DFT results

r2SCAN+rVV10 predicts that the (111) surface plane of PdBa2H4 (space group #11) has a specific surface energy of 0.60 J m⁻².